DFT results

* HfRh on amorphous HfO2: r²SCAN (remark: a learned potential made the glass; this method failed a lab check: effective work function on HfO₂) effective metal work function 3.63 eV